Calculated properties

With binary-encounter-Bethe (BEB) theory on G0W0 levels//ωB97X-D3(BJ), we obtain for gaseous SrCl2 (name: strontium dichloride) (remark: not checked against measurements) a position of the maximum in the electron ionisation cross-section of 58 eV.
With binary-encounter-Bethe (BEB) theory on G0W0 levels//ωB97X-D3(BJ), we obtain for gaseous GaMe2(OCH2CF3) (name: dimethyl(2,2,2-trifluoroethoxo)gallium) (remark: not checked against measurements) a position of the maximum in the electron ionisation cross-section of 92 eV.
With binary-encounter-Bethe (BEB) theory on G0W0 levels//ωB97X-D3(BJ), we obtain for gaseous InBr (name: indium monobromide) (remark: not checked against measurements) a position of the maximum in the electron ionisation cross-section of 60 eV.
Calculations on gaseous ClF2 (name: chlorine difluoride) with binary-encounter-Bethe (BEB) theory on G0W0 levels//ωB97X-D3(BJ) (remark: not checked against measurements) yield a position of the maximum in the electron ionisation cross-section of 102 eV.
With binary-encounter-Bethe (BEB) theory on G0W0 levels//ωB97X-D3(BJ), we obtain for gaseous BH3(PH3) (name: trihydrido(phosphine)boron) (remark: not checked against measurements) a position of the maximum in the electron ionisation cross-section of 62 eV.
With binary-encounter-Bethe (BEB) theory on G0W0 levels//ωB97X-D3(BJ), we obtain for gaseous GeMe3Br (name: bromotrimethylgermane) (remark: not checked against measurements) a position of the maximum in the electron ionisation cross-section of 66 eV.
With binary-encounter-Bethe (BEB) theory on G0W0 levels//ωB97X-D3(BJ), we obtain for gaseous SiH3(NHMe) (name: (methylamino)silane) (remark: not checked against measurements) a position of the maximum in the electron ionisation cross-section of 69 eV.
With binary-encounter-Bethe (BEB) theory on G0W0 levels//ωB97X-D3(BJ), we obtain for gaseous SnHI (name: hydridoiodotin) (remark: not checked against measurements) a position of the maximum in the electron ionisation cross-section of 48 eV.
Calculations on gaseous AlF(NH2) (name: amidofluoroaluminium) with binary-encounter-Bethe (BEB) theory on G0W0 levels//ωB97X-D3(BJ) (remark: not checked against measurements) yield a position of the maximum in the electron ionisation cross-section of 78 eV.
With binary-encounter-Bethe (BEB) theory on G0W0 levels//ωB97X-D3(BJ), we obtain for gaseous ZnCl2(C2H4) (name: dichloro(ethylene)zinc) (remark: not checked against measurements) a position of the maximum in the electron ionisation cross-section of 76 eV.
With binary-encounter-Bethe (BEB) theory on G0W0 levels//ωB97X-D3(BJ), we obtain for gaseous AsCl2(NiPr2) (name: dichloro(diisopropylamino)arsine) (remark: not checked against measurements) a position of the maximum in the electron ionisation cross-section of 70 eV.
With binary-encounter-Bethe (BEB) theory on G0W0 levels//ωB97X-D3(BJ), we obtain for gaseous AlHBr (name: bromohydridoaluminium) (remark: not checked against measurements) a position of the maximum in the electron ionisation cross-section of 54 eV.
Calculations on gaseous GeMe(OH) (name: hydroxo(methyl)germanium) with binary-encounter-Bethe (BEB) theory on G0W0 levels//ωB97X-D3(BJ) (remark: not checked against measurements) yield a position of the maximum in the electron ionisation cross-section of 70 eV.
With binary-encounter-Bethe (BEB) theory on G0W0 levels//ωB97X-D3(BJ), we obtain for gaseous SF5Br (name: bromopentafluorosulfur) (remark: not checked against measurements) a position of the maximum in the electron ionisation cross-section of 101 eV.
With binary-encounter-Bethe (BEB) theory on G0W0 levels//ωB97X-D3(BJ), we obtain for gaseous AlCl(SMe) (name: chloro(methanethiolato)aluminium) (remark: not checked against measurements) a position of the maximum in the electron ionisation cross-section of 62 eV.
Calculations on gaseous SeO(OH) (name: hydroxooxoselenium) with binary-encounter-Bethe (BEB) theory on G0W0 levels//ωB97X-D3(BJ) (remark: not checked against measurements) yield a position of the maximum in the electron ionisation cross-section of 84 eV.
With binary-encounter-Bethe (BEB) theory on G0W0 levels//ωB97X-D3(BJ), we obtain for gaseous In(iPr-fmd)2 (name: bis(N,N'-diisopropylformamidinato)indium) (remark: not checked against measurements) a position of the maximum in the electron ionisation cross-section of 73 eV.
Calculations on gaseous InCp3 (name: tris(cyclopentadienyl)indium) with binary-encounter-Bethe (BEB) theory on Hartree-Fock orbitals with an ωB97M-V threshold (remark: not checked against measurements) yield a position of the maximum in the electron ionisation cross-section of 73 eV.
Calculations on gaseous Si(NMe2)4 (name: tetrakis(dimethylamino)silane) with binary-encounter-Bethe (BEB) theory on G0W0 levels//ωB97X-D3(BJ) (remark: not checked against measurements) yield a position of the maximum in the electron ionisation cross-section of 72 eV.
With binary-encounter-Bethe (BEB) theory on Hartree-Fock orbitals with an ωB97M-V threshold, we obtain for gaseous SbH(iPr)2 (name: hydridodiisopropylantimony) (remark: not checked against measurements) a position of the maximum in the electron ionisation cross-section of 69 eV.
Calculations on gaseous B(CF3)2 (name: bis(trifluoromethyl)boron) with binary-encounter-Bethe (BEB) theory on G0W0 levels//ωB97X-D3(BJ) (remark: not checked against measurements) yield a position of the maximum in the electron ionisation cross-section of 114 eV.
With binary-encounter-Bethe (BEB) theory on G0W0 levels//ωB97X-D3(BJ), we obtain for gaseous AlMe2(OAc) (name: (acetato)dimethylaluminium) (remark: not checked against measurements) a position of the maximum in the electron ionisation cross-section of 76 eV.
Calculations on gaseous GaEtCl (name: chloro(ethyl)gallium) with binary-encounter-Bethe (BEB) theory on G0W0 levels//ωB97X-D3(BJ) (remark: not checked against measurements) yield a position of the maximum in the electron ionisation cross-section of 70 eV.
With binary-encounter-Bethe (BEB) theory on G0W0 levels//ωB97X-D3(BJ), we obtain for gaseous Et2S (name: diethyl sulfide) (remark: not checked against measurements) a position of the maximum in the electron ionisation cross-section of 68 eV.